{"formula": "KSc₂AsTe₂", "sg": "P3̄m1", "xc": "DFT (r2SCAN)", "formation enthalpy [eV per atom]": -1.48}
{"formula": "HBO₂", "sg": "R3", "xc": "hybrid DFT (HSE06)", "calculated smallest valence-to-conduction band separation at the same k-point [eV]": 8.66}
{"formula": "Sc₃Rh₃SiP₂", "sg": "P6̄2m", "xc": "DFT (PBEsol)", "V/N [Å3/atom]": 14.9}
{"formula": "AcBO3", "sg": "R3m", "xc": "DFT (r2SCAN)", "V/N [Å3/atom]": 13.3}
{"formula": "CaZnNI", "sg": "Pnma", "xc": "DFT (r2SCAN)", "net spin moment [μB/atom]": 0.00}
{"formula": "lanarkite (Pb₂O(SO₄))", "xc": "r2SCAN+rVV10", "crystallographic density D_x [g/cm^3]": 7.16, "E_compound − E_competing phases [meV per atom]": -10, "cohesive energy (E_coh) [eV per atom]": 4.51, "observed": "density = 6.92 g/cm³ (lanarkite, given as specific gravity)"}
{"formula": "CdZnSb4", "sg": "F222", "xc": "r2SCAN+rVV10", "low-frequency dielectric constant": 31.1}
{"formula": "Cd7Te6Br2", "sg": "P-4m2", "case": "start: r²SCAN", "xc": "GW (G0W0@r2SCAN)", "calculated bandgap [eV]": 1.94}